crystal & symmetry & case & method & result \\
\hline
rhombohedral Li$_3$SnSb$_3$Te$_7$ & #146 & - & r2SCAN meta-GGA & V/N 29.5 Å3/atom \\
monoclinic YScTe$_2$Se$_2$ & #4 & - & r2SCAN meta-GGA & ρ 5.39 g/cm3; decomposition energy ΔE$_d$ (compound minus competing phases) 85 meV atom⁻¹; cohesive energy 4.47 eV atom⁻¹ \\
orthorhombic RbGaSb$_4$ & #62 & temperature: 300 & Boltzmann equation in r²SCAN+rVV10 & average lattice thermal conductivity at 300 K from the Boltzmann transport equation with r2SCAN 1.70 W/m·K; lattice thermal conductivity along the least conductive direction at 300 K (BTE, r2SCAN) 0.76 W/m·K; κ$_{ph}$ anisotropy ratio (max/min, 300 K, r2SCAN-BTE) 4.56; average relative linewidth ⟨Γ/ω⟩ at 300 K from the r2SCAN phonon Boltzmann equation 1.08 %; fractional contribution of intermode tunnelling to κ$_{ph}$ at T = 300 K from the phonon Boltzmann equation in r2SCAN 4.23 % \\
monoclinic SbAsSe$_3$ & #5 & - & r²SCAN+rVV10 & V/N 27.7 Å3/atom \\